DFT results

the gas-phase dissociation AlCl2(hfac) → AlCl2 + hfac, hfac: hexafluoroacetylacetonato
functional: r²SCAN-D4//ωB97X-D3(BJ)
remark: not checked against measurements
BDE(0 K): 5.80 eV

the gas-phase dissociation CrO2(OH)2 → CrO2(OH) + OH
functional: PBE0-D3(BJ)//ωB97X-D3(BJ)
remark: not checked against measurements; the double hybrid and the other functionals disagree
BDE(0 K): 3.28 eV

SnBr2 + H channel of gas-phase SnHBr2 dissociation
functional: ωB97M-V//ωB97X-D3(BJ)
remark: not checked against measurements
BDE(0 K): 1.12 eV

SnCl + Cl channel of gas-phase SnCl2 dissociation
functional: ωB97M-V//ωB97X-D3(BJ)
remark: not checked against measurements
BDE(0 K): 3.91 eV

Ru(C4H6) + CO dissociation channel of the isolated Ru(C4H6)(CO) molecule, ligand: butadiene
functional: r²SCAN-D4//ωB97X-D3(BJ)
remark: not checked against measurements
BDE(0 K): 2.66 eV

gas-phase dissociation NsBu2 → CH3CH2CH(CH3)N + CH3CHCH2CH3, parent molecule: di-sec-butylaminyl radical
functional: B2GP-PLYP-D3(BJ)//ωB97X-D3(BJ)
remark: not checked against measurements
BDE(0 K): 3.09 eV

the gas-phase dissociation SnCl(OMe) → Sn(OMe) + Cl
functional: PBE0-D3(BJ)//ωB97X-D3(BJ)
remark: not checked against measurements
BDE(0 K): 4.16 eV

In(NCO) → In + NCO (gas phase)
functional: r²SCAN-D4//ωB97X-D3(BJ)
remark: not checked against measurements
BDE(0 K): 4.10 eV

gas-phase dissociation IrMe(CO)2 → IrMe(CO) + CO
functional: CCSD(T)//ωB97X-D3(BJ)
remark: not checked against measurements
BDE(0 K): 1.89 eV

Nb(OH)3 + O channel of gas-phase NbO(OH)3 dissociation
functional: PBE0-D3(BJ)//ωB97X-D3(BJ)
remark: not checked against measurements; a ground state's spin is unsure
BDE(0 K): 7.86 eV

Pt(OAc) → Pt + OAc (gas phase)
functional: PBE0-D3(BJ)//ωB97X-D3(BJ)
remark: not checked against measurements; a ground state's spin is unsure
BDE(0 K): 2.84 eV

GeS + S channel of gas-phase GeS2 dissociation
functional: PBE0-D3(BJ)//ωB97X-D3(BJ)
remark: not checked against measurements
BDE(0 K): 2.80 eV

gas-phase dissociation AlH(tBu) → AlH + tBu
functional: B2GP-PLYP-D3(BJ)//ωB97X-D3(BJ)
remark: not checked against measurements
BDE(0 K): 1.43 eV

VH + H channel of gas-phase VH2 dissociation
functional: B2GP-PLYP-D3(BJ)//ωB97X-D3(BJ)
remark: not checked against measurements
BDE(0 K): 2.43 eV

gas-phase dissociation BMeBr2 → BBr2 + CH3
functional: ωB97M-V//ωB97X-D3(BJ)
remark: not checked against measurements
BDE(0 K): 4.57 eV

gas-phase dissociation n-C6H14 → CH3CH2CHCH2CH2CH3 + H, parent molecule: hexane
functional: CCSD(T)//ωB97X-D3(BJ)
remark: not checked against measurements
BDE(0 K): 4.20 eV

TeF + O channel of gas-phase TeOF dissociation
functional: ωB97M-V//ωB97X-D3(BJ)
remark: not checked against measurements
BDE(0 K): 3.76 eV

RuF + Cl channel of gas-phase RuFCl dissociation
functional: B2GP-PLYP-D3(BJ)//ωB97X-D3(BJ)
remark: not checked against measurements
BDE(0 K): 4.23 eV

the gas-phase dissociation GaH2(OMe) → GaH2 + OCH3
functional: ωB97M-V//ωB97X-D3(BJ)
remark: not checked against measurements
BDE(0 K): 3.94 eV

the gas-phase dissociation WF6(NMe3) → WF6 + NMe3
functional: ωB97M-V//ωB97X-D3(BJ)
remark: not checked against measurements
BDE(0 K): 0.50 eV

SiFI + I channel of gas-phase SiFI2 dissociation
functional: r²SCAN-D4//ωB97X-D3(BJ)
remark: not checked against measurements
BDE(0 K): 1.71 eV

gas-phase dissociation ZnCl(iPr-amd) → Zn(iPr-amd) + Cl, iPr-amd: N,N'-diisopropylacetamidinato
functional: r²SCAN-D4//ωB97X-D3(BJ)
remark: not checked against measurements
BDE(0 K): 4.66 eV

the gas-phase dissociation Sb(NH2) → Sb + NH2
functional: ωB97M-V//ωB97X-D3(BJ)
remark: not checked against measurements; a ground state's spin is unsure
BDE(0 K): 2.39 eV

gas-phase dissociation TaMe2 → TaMe + CH3
functional: r²SCAN-D4//ωB97X-D3(BJ)
remark: not checked against measurements
BDE(0 K): 3.23 eV

fragmentation of WF into tungsten and fluorine atoms in the vapor phase
functional: CCSD(T)//ωB97X-D3(BJ)
remark: not checked against measurements; a ground state's spin is unsure
BDE(0 K): 5.34 eV

gas-phase dissociation GaMe(CF3) → Ga(CF3) + CH3
functional: ωB97M-V//ωB97X-D3(BJ)
remark: not checked against measurements
BDE(0 K): 1.28 eV

gas-phase dissociation TiEt → Ti + C2H5
functional: r²SCAN-D4//ωB97X-D3(BJ)
remark: not checked against measurements; a ground state's spin is unsure
BDE(0 K): 2.51 eV

gas-phase dissociation TiCl3(OMe) → TiCl2(OMe) + Cl
functional: ωB97M-V//ωB97X-D3(BJ)
remark: not checked against measurements
BDE(0 K): 3.79 eV

the gas-phase dissociation AlH2(OtBu) → AlH(OtBu) + H
functional: PBE0-D3(BJ)//ωB97X-D3(BJ)
remark: not checked against measurements
BDE(0 K): 3.35 eV

AsH + O channel of gas-phase As(O)H dissociation
functional: PBE0-D3(BJ)//ωB97X-D3(BJ)
remark: not checked against measurements
BDE(0 K): 4.41 eV

SiH3 + OAc dissociation channel of the isolated SiH3(OAc) molecule
functional: CCSD(T)//ωB97X-D3(BJ)
remark: not checked against measurements
BDE(0 K): 4.91 eV

the gas-phase dissociation CH3CF2CH3 → CH3CF2 + CH3, parent molecule: 2,2-difluoropropane
functional: ωB97M-V//ωB97X-D3(BJ)
remark: not checked against measurements
BDE(0 K): 4.10 eV